| Formula | Case | Method | Remark | In 1s binding energy shift without final-state effects, relative to the In average in the defect-free film [eV] | Initial-state In 1s core-level shift (CLS) from the same atom's binding energy in the pristine structure [eV] |
|---|---|---|---|---|---|
| In-Zn-O in the amorphous phase (In:Zn at. ratio 1:1) | In atom (bonded to 5 O and 1 H; to 6 O without the defect; 2.01 Å from the defect) at an O vacancy holding two H (charge +2; as one H on metal and a hydroxyl; the missing O was bonded to 4 In; nearest metals In at 2.0 Å, In at 2.1 Å, In at 2.4 Å, In at 2.6 Å and In at 3.5 Å) | r2SCAN meta-GGA | not checked against measurements; a learned potential made the glass; without the cell's charged background, about 0.2 eV higher per unit of positive charge; with the core hole its sign may differ | 0.37 | 0.34 |
| amorphous In-Ga-Zn oxide (In:Ga:Zn = 3:1:1) | In atom (bonded to 5 O; 3.87 Å from the defect) at an O vacancy (charge +2; the missing O was bonded to 3 In; nearest metals In at 2.6 Å, In at 2.6 Å, In at 2.7 Å, In at 3.1 Å and In at 3.5 Å) | r2SCAN meta-GGA | not checked against measurements; a learned potential made the glass; without the cell's charged background, about 0.2 eV higher per unit of positive charge; with the core hole its sign may differ | -0.06 | -0.03 |
| non-crystalline InGaZnO4 formed by cooling at 3 kelvin per picosecond | In atom (with a share of the trapped electrons; neighbours O at 2.09, 2.18, 2.24 and 2.26 Å; nearest metal Zn at 2.82 Å; 4.88 Å from the defect) at interstitial H (charge -1; as a hydroxyl; nearest metals Ga at 2.4 Å, Ga at 2.5 Å, Zn at 2.5 Å, Ga at 2.8 Å and In at 2.8 Å) | r2SCAN meta-GGA | not checked against measurements; a learned potential made the glass; the structure isn't a minimum in HSE06; metals trap two of the electrons, and in HSE06 such forms are almost never as stable as charge +1; includes a lasting rearrangement of the glass; without the cell's charged background, about 0.2 eV higher per unit of positive charge; with the core hole its sign may differ | 0.48 | 0.49 |
| In-Ga-O in the amorphous phase (In:Ga at. ratio 2:1) | In atom (bonded to 4 O and 1 H; to 5 O without the defect; 1.92 Å from the defect) at interstitial H (charge -1; as H on metal; nearest metals In at 1.9 Å, In at 1.9 Å, In at 2.8 Å, In at 3.0 Å and In at 3.3 Å) | r2SCAN meta-GGA | not checked against measurements; a learned potential made the glass; usually not the lowest form at this charge; includes a lasting rearrangement of the glass; without the cell's charged background, about 0.2 eV higher per unit of positive charge; with the core hole its sign may differ | 0.40 | 0.06 |
| amorphous In-Ga-Zn-O (In:Ga:Zn = 2:1:1) | In atom (bonded to 6 O; 2.99 Å from the defect) at interstitial H (charge +1; as a hydroxyl; nearest metals In at 2.4 Å, In at 2.5 Å, Ga at 2.6 Å, In at 2.8 Å and In at 3.0 Å) | r2SCAN meta-GGA | not checked against measurements; a learned potential made the glass; without the cell's charged background, about 0.2 eV higher per unit of positive charge; with the core hole its sign may differ | 0.18 | 0.08 |
| In-Ga-O in the amorphous phase (In:Ga at. ratio 3:1) | In atom (bonded to 5 O; to 6 O without the defect; 3.88 Å from the defect) at an O vacancy holding two H (charge 0; as two H on metals; the missing O was bonded to 1 In and 2 Ga; nearest metals Ga at 1.8 Å, In at 2.2 Å, Ga at 2.5 Å, Ga at 2.9 Å and Ga at 3.5 Å) | r2SCAN meta-GGA | not checked against measurements; a learned potential made the glass; with the core hole its sign may differ | -0.11 | 0.13 |
| amorphous In-Ga-Zn oxide (In:Ga:Zn = 5:1:3) | In atom (bonded to 5 O; 3.87 Å from the defect) at an O vacancy holding two H (charge 0; as two H on metals; the missing O was bonded to 2 In and 1 Zn; nearest metals In at 2.1 Å, In at 2.1 Å, Zn at 2.2 Å, In at 3.2 Å and Zn at 3.2 Å) | r2SCAN meta-GGA | not checked against measurements; a learned potential made the glass; with the core hole its sign may differ | 0.09 | 0.03 |
| amorphous In-Ga-Zn oxide (In:Ga:Zn = 4:2:3) | In atom (neighbours O at 2.18, 2.18, 2.19, 2.19 and 2.20 Å; H at 1.89 Å; nearest metal Ga at 2.97 Å; 1.89 Å from the defect) at an O vacancy holding two H (charge 0; as two H on metals; the missing O was bonded to 3 In; nearest metals In at 1.9 Å, In at 2.2 Å, In at 2.3 Å, Zn at 2.9 Å and Zn at 3.2 Å) | r2SCAN meta-GGA | not checked against measurements; a learned potential made the glass; with the core hole its sign may differ | 0.06 | -0.03 |